Simulation summary

formula	space group	system	functional	remark	result
MnNbO4	I-4m2	(100) surface, 5.8 Å film	AM05	doubtful: it includes the strain energy of another functional's geometry	surface energy γ 0.72 J/m²
tetragonal TiSiO<sub>4</sub>	#113	(100) surface, slab thickness = 10.9 Å	SevenNet-0 (machine-learned potential)	-	surface energy γ 0.63 J/m²
TiNbNi	Ima2	neutral Nb vacancy, 24-atom cell, from the pure elements	DFT (PBEsol)	-	energy of formation 2.60 eV
RbAgC2	P4/mmm	As substituting for C, 1 in 16	mBEEF	doubtful: it includes the strain energy of another functional's geometry	energy of substitution 1.82 eV
tetragonal TiAuAl	#107	-	PBEsol+DMFT	-	maximum long-time d-shell magnetic moment in the paramagnetic phase 0.216 μB; maximum equal-time d-shell moment 1.662 μB; QP mass enhancement 1.217
rhombohedral Sr<sub>2</sub>CuO<sub>2</sub>At	#166	point defect Cd<sub>Cu</sub>, 1/4 substitution	DFT (r2SCAN)	-	unit cell dimension a 4.117 angstrom; cell parameter along the c axis 30.80 angstrom; doped-site bond distance d<sub>avg</sub>, averaged over the 2 nearest neighbours 2.116 angstrom; change in cell volume per atom 1.840 %
MgLa3O	Pm-3m	neutral La vacancy, 40-atom cell	vdW-DF2	-	density of states within about 0.4 eV of the Fermi energy 0.971 states/eV per atom
monoclinic ordered Zr<sub>0.5</sub>Ti<sub>0.5</sub>Sb	#4	point defect v<sub>Zr</sub><sup>×</sup>, simulation box of 32 atoms	r2SCAN+SOC	-	density of states within about 0.4 eV of the Fermi energy 0.590 states/eV per atom
rhombohedral Ag<sub>3</sub>NO<sub>3</sub>Se	#161	point defect I<sub>Se</sub>, 1/4 substitution	hybrid DFT (HSE06)	doubtful: it includes the strain energy of another functional's geometry	energy of substitution 3.65 eV
orthorhombic Mg<sub>2</sub>Pt<sub>5</sub>Sb	#55	-	DFT (r2SCAN)	-	density of states within about 0.4 eV of the Fermi energy 0.346 states/eV per atom
orthorhombic Nb<sub>5</sub>Si<sub>3</sub>	#69	point defect Cu<sub>Si</sub> (site 1 of 3), 1/12 substitution	hybrid DFT (HSE06)	-	density of states within about 0.4 eV of the Fermi energy 0.273 states/eV per atom
tetragonal WPt<sub>6</sub>Cu	#123	point defect Ga<sub>Pt</sub> (next to 4 Cu and 8 Pt), 1/24 substitution	DFT (PBEsol)	-	density of states within about 0.4 eV of the Fermi energy 0.589 states/eV per atom